Calculated properties

Q: What does DD-PBE0 on HSE06 geometries give for W on Hf's site in monoclinic HfO2 [P21/c] (charge -1, spin 3/2, about C1 symmetry)?
A: The total spin population on the Hf atoms is 0.12 electrons, the total spin population on the O atoms is 0.64 electrons and the total spin population on the W atoms is 2.24 electrons.